## Ni3In4 in C2/m
WC results
remark: doubtful: it includes the strain energy of another functional's geometry
ΔH$_{f}$: -0.06 eV per atom

## (110)-oriented Ni$_{4}$PtFeMn$_{4}$ surface in P4/m, film thickness 4.7 Å
DFT (r2SCAN) results
surface energy: 2.00 J m-2

## (100)-oriented Ni$_{3}$Fe$_{2}$Mn surface in P4/nmm, film thickness 7.0 Å
DFT (r2SCAN) results
net spin moment: 2.06 μ_B/atom

## (010)-oriented Bi$_{5}$Y$_{6}$Te surface in C2/m, film thickness 19.8 Å
DFT-PBEsol results
surface energy: 1.09 J m-2